Calculated properties

r2SCAN gives the (100) surface of CaRuNiGa2 (I-4m2) (6.2 Å film) an E_surf of 1.58 J m⁻². PBEsol predicts that a neutral Mn-on-Hf antisite in HfMn4Ti (F-43m) (supercell size: 24 atoms, reference: pure elements) (remark: doubtful: two programs disagree under PBEsol) has a formation energy of 1.23 eV. M11 gives Rb2Li2ZrTe4 (C2) a theoretical largest energy gap near the Fermi level of 7.056 eV and a theoretical occupied-unoccupied gap of 7.056 eV. PET-MAD-S 1.6 (machine-learned potential) predicts that InIr2Zr (I4/mmm) (remark: without LO-TO splitting) has a maximum zone-center phonon frequency (no LO-TO splitting) of 216 1/cm. N12 gives CeRuSn (C2/m) (remark: doubtful: it includes the strain energy of another functional's geometry) an E_f of -0.67 eV per atom. PBEsol gives a thin (100)-oriented layer of GeRh2 (around 11 angstroms thick, outermost rhodium swapped out for cobalt) a total magnetic moment per atom of 0.18 μB per atom. When bulk RuV (CsCl type, Pm-3m) is measured, the band gap is 0 eV (a metal, no gap). PBEsol gives B2 RuV (110) (Pm-3m) (16.8 Å thin film) a theoretical bandgap energy of 0.00 eV. r²SCAN+D3(BJ) gives an isolated sheet of 1T-SSeTi (layer count 1) a cleaving energy of 0.41 J m⁻².